| Formula | Space group | Method | Result | measured |
|---|---|---|---|---|
| C20H28S4 | P-1 | r2SCAN+rVV10 shifted to the HSE06 gap | refractive index in the long-wavelength limit 1.81; high-frequency dielectric constant 3.29; index of refraction at 589 nm 1.90; birefringence Δn at long wavelengths 0.293; birefringence Δn at 589 nm 0.372; E<sub>onset</sub> (direct absorption, α = 1/μm) 2.27 eV | - |
| MnBr2·4H2O | P21/c | r2SCAN+U+rVV10 shifted to the HSE06 gap | refractive index in the long-wavelength limit 1.68; high-frequency dielectric constant 2.81; index of refraction at 589 nm 1.70; birefringence Δn at long wavelengths 0.061; birefringence Δn at 589 nm 0.066; Abbe number V<sub>d</sub> 42 | - |
| Ag<sub>2</sub>CuSe<sub>2</sub>O<sub>6</sub> | C2/m, #12 | r2SCAN+rVV10 shifted to the HSE06 gap | refractive index in the long-wavelength limit 2.02; high-frequency dielectric constant 4.08; index of refraction at 589 nm 2.10; birefringence Δn at long wavelengths 0.179; birefringence Δn at 589 nm 0.226; Abbe number V<sub>d</sub> 14 | - |
| YScIrO6 | P-31c | r2SCAN shifted to the HSE06 gap | refractive index in the long-wavelength limit 2.50; high-frequency dielectric constant 6.24; index of refraction at 589 nm 3.31; birefringence Δn at long wavelengths 0.123; birefringence Δn at 589 nm 0.220; E<sub>onset</sub> (direct absorption, α = 1/μm) 1.98 eV | - |
| SnF<sub>4</sub> | I4<sub>1</sub>/a, #88 | r2SCAN shifted to the HSE06 gap | refractive index in the long-wavelength limit 1.56; high-frequency dielectric constant 2.42; index of refraction at 589 nm 1.57; birefringence Δn at long wavelengths 0.017; birefringence Δn at 589 nm 0.018; Abbe number V<sub>d</sub> 64 | - |
| Fe<sub>2</sub>CaSrAs<sub>2</sub>F<sub>2</sub> | P4mm, #99 | r2SCAN shifted to the HSE06 gap | refractive index in the long-wavelength limit 3.05; high-frequency dielectric constant 9.28; index of refraction at 589 nm 4.04; birefringence Δn at long wavelengths 0.863; birefringence Δn at 589 nm 1.924; E<sub>onset</sub> (direct absorption, α = 1/μm) 1.18 eV | - |
| GaCd<sub>2</sub>CuTe<sub>4</sub> | I-42m, #121 | r2SCAN+rVV10 shifted to the HSE06 gap | refractive index in the long-wavelength limit 2.93; high-frequency dielectric constant 8.61; index of refraction at 589 nm 3.46; birefringence Δn at long wavelengths 0.028; birefringence Δn at 589 nm 0.112; E<sub>onset</sub> (direct absorption, α = 1/μm) 1.37 eV | - |
| Ga2GeCl8 | C2/m | r2SCAN+rVV10 shifted to the HSE06 gap | refractive index in the long-wavelength limit 1.85; high-frequency dielectric constant 3.44; index of refraction at 589 nm 1.90; birefringence Δn at long wavelengths 0.093; birefringence Δn at 589 nm 0.103; Abbe number V<sub>d</sub> 25 | - |
| PaK<sub>3</sub>Si<sub>2</sub>O<sub>8</sub> | P-3m1, #164 | r2SCAN shifted to the HSE06 gap | refractive index in the long-wavelength limit 1.67; high-frequency dielectric constant 2.79; index of refraction at 589 nm 1.69; birefringence Δn at long wavelengths 0.008; birefringence Δn at 589 nm 0.009; Abbe number V<sub>d</sub> 41 | - |
| Rb2HgNp3O12 | C2/m | r2SCAN shifted to the HSE06 gap | refractive index in the long-wavelength limit 2.05; high-frequency dielectric constant 4.18; index of refraction at 589 nm 2.13; birefringence Δn at long wavelengths 0.092; birefringence Δn at 589 nm 0.142; E<sub>onset</sub> (direct absorption, α = 1/μm) 3.32 eV | - |
| PaCrF<sub>6</sub> | I4/mmm, #139 | r2SCAN+U shifted to the HSE06 gap | refractive index in the long-wavelength limit 1.46; high-frequency dielectric constant 2.13; index of refraction at 589 nm 1.48; birefringence Δn at long wavelengths 0.059; birefringence Δn at 589 nm 0.076; Abbe number V<sub>d</sub> 27 | - |
| NaSrI3 | P-6 | r2SCAN shifted to the HSE06 gap + spin-orbit coupling | refractive index in the long-wavelength limit 1.83; high-frequency dielectric constant 3.35; index of refraction at 589 nm 1.88; birefringence Δn at long wavelengths 0.064; birefringence Δn at 589 nm 0.074; Abbe number V<sub>d</sub> 23 | - |
| LiGe2N3 | Cmc21 | r2SCAN shifted to the HSE06 gap | refractive index in the long-wavelength limit 2.12; high-frequency dielectric constant 4.50; index of refraction at 589 nm 2.17; birefringence Δn at long wavelengths 0.028; birefringence Δn at 589 nm 0.031; Abbe number V<sub>d</sub> 33 | - |
| ScAsS | Pnma | r2SCAN shifted to the HSE06 gap | refractive index in the long-wavelength limit 3.70; high-frequency dielectric constant 13.7; index of refraction at 589 nm 4.40; birefringence Δn at long wavelengths 0.219; birefringence Δn at 589 nm 1.395; E<sub>onset</sub> (direct absorption, α = 1/μm) 1.13 eV | - |
| TaInPb<sub>2</sub>O<sub>6</sub> | C2/m, #12 | r2SCAN shifted to the HSE06 gap | refractive index in the long-wavelength limit 2.36; high-frequency dielectric constant 5.56; index of refraction at 589 nm 2.45; birefringence Δn at long wavelengths 0.031; birefringence Δn at 589 nm 0.040; Abbe number V<sub>d</sub> 20 | - |
| IrI2Br | C2/m | r2SCAN+rVV10 shifted to the HSE06 gap | refractive index in the long-wavelength limit 2.55; high-frequency dielectric constant 6.51; index of refraction at 589 nm 2.81; birefringence Δn at long wavelengths 0.281; birefringence Δn at 589 nm 0.388; E<sub>onset</sub> (direct absorption, α = 1/μm) 2.50 eV | - |
| C<sub>17</sub>H<sub>18</sub>ClNO | P-1, #2 | r2SCAN+rVV10 shifted to the HSE06 gap | refractive index in the long-wavelength limit 1.74; high-frequency dielectric constant 3.01; index of refraction at 589 nm 1.78; birefringence Δn at long wavelengths 0.261; birefringence Δn at 589 nm 0.300; Abbe number V<sub>d</sub> 25 | - |
| Bi3TiSbO9 | P21 | r2SCAN shifted to the HSE06 gap | refractive index in the long-wavelength limit 2.28; high-frequency dielectric constant 5.18; index of refraction at 589 nm 2.35; birefringence Δn at long wavelengths 0.034; birefringence Δn at 589 nm 0.039; Abbe number V<sub>d</sub> 25 | - |
| KPuO2(AsO4) | P-1 | r2SCAN shifted to the HSE06 gap | refractive index in the long-wavelength limit 1.73; high-frequency dielectric constant 3.01; index of refraction at 589 nm 1.77; birefringence Δn at long wavelengths 0.088; birefringence Δn at 589 nm 0.077; Abbe number V<sub>d</sub> 25 | - |
| HgBr2 | Cmc21 | r2SCAN+rVV10 shifted to the HSE06 gap | refractive index in the long-wavelength limit 2.09; high-frequency dielectric constant 4.35; index of refraction at 589 nm 2.17; birefringence Δn at long wavelengths 0.234; birefringence Δn at 589 nm 0.264; Abbe number V<sub>d</sub> 18 | refractive index = 2.095 (at 589 nm, greatest principal value) |
| Zn<sub>3</sub>O<sub>9</sub>S<sub>2</sub> | Cmcm, #63 | r2SCAN shifted to the HSE06 gap | refractive index in the long-wavelength limit 1.65; high-frequency dielectric constant 2.72; index of refraction at 589 nm 1.66; birefringence Δn at long wavelengths 0.003; birefringence Δn at 589 nm 0.003; Abbe number V<sub>d</sub> 70 | - |
| Bi7ScTi6O24 | P1 | r2SCAN shifted to the HSE06 gap | refractive index in the long-wavelength limit 2.35; high-frequency dielectric constant 5.51; index of refraction at 589 nm 2.43; birefringence Δn at long wavelengths 0.047; birefringence Δn at 589 nm 0.055; Abbe number V<sub>d</sub> 23 | - |
| Sr3ZnCoO6 | P-1 | r2SCAN+U shifted to the HSE06 gap | refractive index in the long-wavelength limit 2.13; high-frequency dielectric constant 4.52; index of refraction at 589 nm 2.24; birefringence Δn at long wavelengths 0.109; birefringence Δn at 589 nm 0.143; Abbe number V<sub>d</sub> 11 | - |
| C9H7NO2 | P21 | r2SCAN+rVV10 shifted to the HSE06 gap | refractive index in the long-wavelength limit 1.82; high-frequency dielectric constant 3.33; index of refraction at 589 nm 1.89; birefringence Δn at long wavelengths 0.423; birefringence Δn at 589 nm 0.480; Abbe number V<sub>d</sub> 17 | - |